Computed values

Calculations on the reaction Ge-O + CH3OH → Ge-OCH3 + H-O of one molecule with one Ge-O bond in amorphous-phase GeO₂ (final state, r(Ge–O) = 1.77 Å before reaction, one bond chosen for a low product energy, attacked GeO_4, leaving OGe_2, angle to the bond 111°) with r2SCAN+rVV10 (remark: a learned potential made the glass; other bonds change too; the attacked bond doesn't fully break) yield a Ge(attacked)–O(leaving) distance of 1.81 Å, a d(Ge–O) between the attacked atom and the O from the molecule of 1.77 Å, a d(O_molecule–H_transferred) of 2.64 Å and an internuclear distance r from the migrating H to the leaving-group O of 0.98 Å.